Calculated properties

Formula  Symmetry  Case  experiment  Functional  Remark  Calculated VBM–CBM gap [eV]
(112̄0)-oriented VTiN surface  No. 156  4.3 Å thick film  -  optB88-vdW  -  0.00
(112̄0)-oriented CoIr surface  No. 187  4.0 Å thick film  -  HISS  -  0.00
(010)-oriented ZnTe surface  No. 59  19.8 Å thick film  bulk ZnTe (F-43m): band gap 2.26 eV (bulk)  hybrid DFT (HSE06)  -  2.26
SrRh2Bi2  P21/m  -  -  DFT (PBEsol)  -  0.00
BaAg3In  I4mm  -  -  r2SCAN+SOC  -  0.00
(100)-oriented marcasite-type NiSe₂ surface  No. 58  7.3 Å thick film  -  DFT (r2SCAN)  -  0.00
(112̄0)-oriented ZnCd₃STe₃ surface  No. 160  6.6 Å thick film  -  hybrid DFT (HSE06)  -  2.34
(010)-oriented BiScSr₂O₆ surface  No. 14  8.7 Å thick film  -  DFT (PBEsol)  -  1.08
(100)-oriented Ir₂Fe surface  No. 12  18.6 Å thick film  -  HSE12s  not the ground state  0.00
(110)-oriented CdZn₂O₃ surface  No. 36  10.1 Å thick film  -  DFT (PBEsol)  -  0.76
(010)-oriented SnPbCa₂O₆ surface  No. 14  5.8 Å thick film  -  DFT (r2SCAN)  -  1.70
(110)-oriented Zn₃WZr₄ surface  No. 123  9.5 Å thick film  -  hybrid DFT (HSE06)  -  0.00
Pd₃Nb  No. 59  -  -  optB88-vdW  -  0.00
Hf2Te3SCl4  Cm  -  -  HSE06+D3(BJ)  -  1.23
(100)-oriented SnPd₈As₂ surface  No. 2  8.9 Å thick film  -  hybrid DFT (HSE06)  -  0.00
IrMoTaTi  -  thin (110)-oriented layer, film thickness ~9 Å  -  DFT (r2SCAN)  -  0.00
(100)-oriented GaMgNO surface  No. 29  8.4 Å thick film  -  hybrid DFT (HSE06)  -  2.85
MgInSnBi  P4mm  -  -  hybrid DFT (HSE06)  -  0.00
AgMoCaSrO₆  No. 8  -  -  DFT (PBEsol)  -  0.00
LaSrBaO₃  No. 15  -  -  AM05  -  0.00
MgC₂  No. 136  -  -  r2SCAN0  -  4.73
Hf3ZrSe8  R-3m  -  -  r2SCAN+D3(BJ)  -  0.65
RhTa₄Zr₄  No. 139  -  -  r2SCAN+SOC  -  0.00
(101̄1)-oriented InZn₂Sb₂ surface  No. 164  13.4 Å thick film  -  HSEsol  -  0.00